Computed values

Compound, Space group, Case, Method, Volume per atom [Å³ per atom]
Cd2ZnTe3, Cm, Cm order, DFT (PBEsol), 32.0
Al2NP, "P3m1, #156", (0001) in-plane biaxial strain of +1.5%, r2SCAN meta-GGA, 15.3